Simulation summary

When In_Sn in SnGe5 (Cm, no. 8) (substituted fraction x = 1/6) is calculated with DFT (r2SCAN) (remark: doubtful), the substitutional energy is 0.1 eV.